Computed values

Task: estimate the r2SCAN+rVV10 result for tetragonal Sn2TlBr5 in #140.
Answer: shear modulus G 11 GPa and Young's modulus E 28 GPa